DFT results

Rb2K3AgO2Te (Pmm2), (100) in-plane biaxial strain of +1% | DFT-r2SCAN | first-shell K bond distance (max.) 2.805 angstrom | strain along the (100) plane normal -0.580 %
CsK2Rb2F5 (C2/m), uniaxial strain ε = -2% along [001] | DFT-r2SCAN | first-shell K bond distance (max.) 2.795 angstrom | mean ε_trans 0.709 %
K2NaLiSSe (Pmm2), (100) in-plane biaxial strain of +1% | DFT-r2SCAN | first-shell K bond distance (max.) 3.502 angstrom | strain along the (100) plane normal -0.631 %
KLiSnS2 (C2/m), at p = 1 GPa | DFT-HSE06 | first-shell K bond distance (max.) 3.580 angstrom | ΔV/V -6.562 %
K2CaCl4 (C2/m), +2% biaxial strain in the (010) plane | DFT-r2SCAN | first-shell K bond distance (max.) 3.666 angstrom | strain along the (010) plane normal -0.983 %
KBa2BiO5 (Immm), (010) in-plane biaxial strain of -2% | DFT-r2SCAN | first-shell K bond distance (max.) 3.295 angstrom | strain along the (010) plane normal 1.716 %
KLa2NbO6 (C2/m), -2% biaxial strain in the (001) plane | DFT-HSE06 | first-shell K bond distance (max.) 2.972 angstrom | strain along the (001) plane normal 1.791 %
RbKPdBr4 (Pmmm) | DFT-HSE06 | first-shell K bond distance (max.) 3.471 angstrom
Rb2K2SeS (Pmn21), -1% biaxial strain in the (010) plane | DFT-r2SCAN | first-shell K bond distance (max.) 3.318 angstrom | strain along the (010) plane normal 0.874 %
ordered Rb0.75K0.25I (Cmmm), (001) in-plane biaxial strain of -1% | DFT-r2SCAN | first-shell K bond distance (max.) 3.606 angstrom | strain along the (001) plane normal 0.827 %
KTl2TaO4 (Cm), -1% biaxial strain in the (001) plane | DFT-r2SCAN | first-shell K bond distance (max.) 2.744 angstrom | strain along the (001) plane normal 0.560 %
K3Na6As2P (Immm) | DFT-HSE06 | first-shell K bond distance (max.) 3.193 angstrom
K2Li2TiSe4 (C222) | DFT-r2SCAN | first-shell K bond distance (max.) 3.966 angstrom